MgSr<sub>2</sub>H<sub>6</sub>(10-10) (P-3m1, trigonal), 4.7 Å film by PBE -> valence band maximum below the vacuum level 2.45 eV
RhIrO<sub>4</sub> (Cmmm, orthorhombic) by MACE-MPA-0 (machine-learned potential) -> Debye temperature Θ<sub>D</sub> from the average sound velocity 429.2 K
CoSn<sub>2</sub> (cobalt distannide) (I4/mcm, tetragonal), neutral interstitial Sn (Sn<sub>i</sub>), 24-atom cell, Sn-rich by r2SCAN (remark: doubtful: it includes the strain energy of another functional's geometry) -> formation enthalpy 6.07 eV
Mo<sub>2</sub>Re<sub>2</sub>S<sub>3</sub>Se<sub>2</sub>Te<sub>3</sub> (Cm, monoclinic) by HSEsol -> theoretical electronic band gap 0.00 eV
Al<sub>2</sub>GaPAs<sub>2</sub>(11-20) (P3m1, trigonal), 5.9 Å film by HSE06@PBE -> theoretical direct gap E<sub>g</sub>,dir 1.104 eV
NaAlO<sub>2</sub> (sodium metaaluminate) (Pna2<sub>1</sub>, orthorhombic), (0 1 0) face, 10.6 Å film by PBEsol -> electron affinity 2.73 eV
anhydrite (calcium sulphate) (Cmcm, orthorhombic), (0 0 1) face, 3.5 Å film by r2SCAN+D3(BJ) -> electron affinity 1.52 eV
NiCo<sub>3</sub>Si<sub>8</sub> (Pm-3m, cubic), Ni-site Ru (Ru<sub>Ni</sub>), 1 in 4 by PET-OMat-S (machine-learned potential) -> ΔE<sub>sub</sub> 0.79 eV